rev-vdW-DF2//r2SCAN+rVV10 predicts that HfCl4 adsorbed on a full inhibitor layer of butanal (bound by butanal → C4H7O* + ½ H2; 3.8 per nm²), less one molecule per cell, on bare Ru(0001) (1.57 nm² cell) (remark: not checked against measurements; the inhibitors move aside, over an unknown barrier) has a molecular adsorption energy, E(surface + molecule) − E(surface) − E(molecule) of -2.11 eV.